DFT results

Crystal  Space group  Case  Method  E_strain [meV per atom]  Average of the two in-plane principal stresses (tension taken as positive) [GPa]
tetragonal FeGa3 (iron trigallide)  P42/mnm  (001)-plane biaxial strain: -1.5%  PET-MAD-S 1.6+D3(BJ) (machine-learned potential)  3.691  -2.596
monoclinic CuInW2O8  C2/c  (001) biaxial strain, ε∥ = +1%, ε⊥ = 0  AM05  1.881  2.458